Simulation summary

DFT-HSE06 predicts that Sn<sub>2</sub>Ge<sub>2</sub>SeTe<sub>3</sub> (Pm, monoclinic) (-1.6% uniaxial strain along [010]) has a calculated band-gap energy of 0.72 eV.